DFT results

compound & space group & case & theory & volume [Å³ per atom] \\
\hline
calcium tin bismuth oxide (CaSnBi$_2$O$_8$) & Cmmm & - & SevenNet-l3i5+D3(BJ) (machine-learned potential) & 13.9 \\
titanium aluminum gallium nitride (Ti$_6$AlGa$_2$N$_3$) & C2/m & C2/m-type order, 33% pairs of dissimilar atoms & DFT-PBEsol & 12.8 \\
TaWCo$_6$ intermetallic & Pmm2 & -1% isotropic strain within the (001) plane & DFT-PBEsol & 11.3 \\
ordered SnS$_{1.5}$Se$_{0.5}$ & P3m1 & +1% isotropic strain within the (0001) plane & rev-vdW-DF2 & 24.1 \\
MgSe (magnesium selenide) & R3m & - & SevenNet-0 (machine-learned potential) & 27.0 \\
BiAlO3 & P21/m & - & r²SCAN+D3(BJ) & 12.9 \\
lutetium platinum oxide (Lu$_2$Pt$_2$O$_7$) & Fd$\bar{3}$m & - & PET-OMAD-S (machine-learned potential) & 11.5 \\
lead tin beryllium selenide (PbSnBeSe$_3$) & I4mm & - & DFT (r2SCAN) & 25.6 \\
LiNbO3-type zinc tin trioxide & - & uniaxial [1$\bar{1}$00] strain of +3.6% & hybrid DFT (HSE06) & 11.4 \\
CdBe$_7$S$_5$Se$_3$ & P3m1 & - & r²SCAN+rVV10 & 16.6 \\
barium calcium oxide (BaCa$_5$O$_6$) & C2/m & +3% isotropic strain within the (001) plane & hybrid DFT (HSE06) & 15.7 \\
FeNi7B4 & Cmm2 & - & DFT-PBEsol & 8.5 \\